Simulation summary

compound & space group & theory & result & lab value \\
\hline
rhombohedral CdSb$_{2}$I$_{2}$ & No. 166 & DFT-HSE06 & calculated smallest valence-to-conduction band separation at the same k-point 1.46 eV & - \\
orthorhombic Pb$_{7}$Sb$_{2}$F$_{20}$ & No. 44 & DFT-HSE06 & calculated smallest valence-to-conduction band separation at the same k-point 5.77 eV; calculated E$_{g}$ (with SOC) 5.32 eV & - \\
Li2ZrN2 & P-3m1 & DFT-HSE06 & calculated smallest valence-to-conduction band separation at the same k-point 3.54 eV & - \\
orthorhombic sodium selenate & No. 63 & DFT-HSE06 & calculated smallest valence-to-conduction band separation at the same k-point 5.78 eV; density 3.19 g/cm³; E$_{hull}$ (compound itself excluded from the hull) 17 meV per atom & Na2SeO4 (orthorhombic, Fddd): density = 3.213 g/cm³ (290.55 K) \\